Computed values

DFT-r2SCAN gives Ca5Ge2P6 (space group Pbam) (at 300 K) a median speed (heat carriers along the worst direction) of 2.2 km/s and a median lifetime (heat carriers along the worst direction) of 9.3 ps.